When the reaction O-SiH3* + N2H4 → O-SiH2(NHNH2)* + H2 (co-reactant's ligand exchange; following O-H* + SiH3(NiPr2) → O-SiH3* + HNiPr2; the grafted Si is bonded to one O of the surface) on SiO2(101) surface (α-cristobalite) bearing 4.9 OH/nm² as single silanols (1.63 nm² cell) is calculated with r2SCAN+rVV10, the d(Si–N) at the TS (bond formed) is 1.86 Å, the d(H–O) at the TS (bond formed) is 1.72 Å, the d(H–H) at the TS (bond formed) is 1.04 Å, the transition-state interatomic distance of the N–H bond broken in the reaction is 1.05 Å, the transition-state interatomic distance of the O–H bond broken in the reaction is 1.18 Å and the transition-state interatomic distance of the Si–H bond broken in the reaction is 2.05 Å.
When the reaction Si-H* + SiMe3(NMe2) → Si-NMe2* + SiHMe3 (SiMe3(NMe2) = (dimethylamino)trimethylsilane) on Si(100)-(2×1), with one H on each dimer atom (1.18 nm² cell) is calculated with r2SCAN+rVV10, the d_TS(Si–N) of the bond formed in the reaction is 1.93 Å, the d_TS(Si–H) of the bond formed in the reaction is 1.77 Å, the Si–H separation at the saddle point for the bond that breaks is 1.72 Å and the lower bound on the imaginary frequency of the transition state is 101 1/cm.
We ran r2SCAN+rVV10 on the reaction SiMe2(C2H4CF3)(NMe2) → SiMe2(C2H4CF3)* + NMe2* (SiMe2(C2H4CF3)(NMe2) = (dimethylamino)dimethyl(3,3,3-trifluoropropyl)silane) on clean (111) facet of Cu (0.88 nm² cell) (remark: crowded by its periodic images) and found that its Si–N separation at the saddle point for the bond that breaks is 2.42 Å and its lower bound on the imaginary frequency of the transition state is 149 1/cm.
When the reaction SiMe2(C2H4CF3)(NMe2) → SiMe2(C2H4CF3)* + NMe2* (SiMe2(C2H4CF3)(NMe2) = (dimethylamino)dimethyl(3,3,3-trifluoropropyl)silane) on bare W(110) (1.13 nm² cell) is calculated with r2SCAN+rVV10 (remark: crowded by its periodic images), the Si–N separation at the saddle point for the bond that breaks is 2.15 Å and the lower bound on the imaginary frequency of the transition state is 61 1/cm.
We ran r2SCAN+rVV10 on the reaction SiMe2(C2H4CF3)(NMe2) → SiMe2(C2H4CF3)* + NMe2* (SiMe2(C2H4CF3)(NMe2) = (dimethylamino)dimethyl(3,3,3-trifluoropropyl)silane) on clean (0001) facet of Ru (1.01 nm² cell) (remark: crowded by its periodic images) and found that its Si–N separation at the saddle point for the bond that breaks is 1.97 Å and its lower bound on the imaginary frequency of the transition state is 80 1/cm.